DFT results

compound & space group & case & method & remark & result \\
\hline
Sc2PdAu & P4/mmm & - & HISS & - & average electron speed at the Fermi level 7.619 10⁵ m/s \\
Be2 Cd5 Ga1 Se8 & P1, triclinic & close pair & r2SCAN meta-GGA & - & d$_{min}$(Ga–Ga) 4.320 Å \\
C1 Hf3 N4 Zr2 & R3m, rhombohedral & neutral carbon-on-nitrogen antisite defect (site 2 of 4), 30-atom cell & r2SCAN meta-GGA & - & density of states within about 0.4 eV of the Fermi energy 0.247 states/eV per atom \\
Ag4Au4Ga2Sb & C2/m & - & r2SCAN meta-GGA & - & bulk modulus K 89 GPa \\
CASN & P2$_1$, monoclinic & neutral helium in an interstitial position, 36-atom cell, from the pure elements & r²SCAN+rVV10 & - & formation enthalpy 1.53 eV \\
Br6 Ca2 Pb1 & C2/m, monoclinic & 2D form, 1 layer & SevenNet-l3i5+D3(BJ) (machine-learned potential) & - & energy of cleavage 0.18 J m-2 \\
Cl1 F5 Tl2 V1 & I4mm, tetragonal & - & DFT (PBEsol) & - & density of states within about 0.4 eV of the Fermi energy 0.421 states/eV per atom; spin polarization around the Fermi energy 98.67 %; largest on-site spin moment 0.949 Bohr magnetons \\
ordered Mg$_{0.2}$Cd$_{0.8}$Se & I$\bar{4}$, tetragonal & (100) face, 19.1 Å film & r²SCAN+D3(BJ) & - & E$_{vac}$ − E$_{CBM}$ 4.88 eV \\
ordered SnSe$_{0.25}$Te$_{0.75}$ & P2/c, monoclinic & (110) face, 11.1 Å film & HISS & - & calculated minimum direct band gap 0.841 eV \\
Bi8 Pd3 Pt1 & R$\bar{3}$, rhombohedral & - & DFT (PBEsol) & - & minimum optical phonon frequency ω$_{min}$ at the Γ point (imaginary modes negative) 32.88 cm-1 \\
La438 & I4/mmm, tetragonal & chromium substitutional on nickel (site 1 of 2), 1 in 6 & BEEF-vdW & doubtful: differences from other cells or methods may come from unequal k-meshes, smearings or other settings & largest on-site spin moment 3.224 Bohr magnetons \\
ordered Hf$_{0.25}$Ti$_{1.75}$ZnN & P$\bar{3}$m1, trigonal & middle pair & r2SCAN meta-GGA & - & d$_{min}$(Hf–Hf) 4.367 Å \\
Ba2 N2 Ni1 & I4/mmm, tetragonal & - & PBEsol+SOC & - & largest on-site spin moment 0.912 Bohr magnetons; highest atom-resolved orbital moment m$_L$ in absolute value 0.017 Bohr magnetons \\
ordered Cd$_{0.25}$Zn$_{0.75}$Te & P1, triclinic & mercury substitutional on cadmium, 1 in 4 & HSE06 hybrid DFT & doubtful: it includes the strain energy of another functional's geometry & substitution energy 0.62 eV \\
Co3 Fe5 Pt2 & P4/mmm, tetragonal & - & HSE06 hybrid DFT & - & calculated electronic band gap 0.00 eV \\
ordered In$_{0.375}$Ga$_{0.5}$Al$_{0.125}$As & Cm, monoclinic & neutral native indium interstitial, 32-atom cell & r2SCAN meta-GGA & - & calculated largest energy gap near the Fermi level 0.400 eV; calculated energy gap between occupied and unoccupied states 0.000 eV \\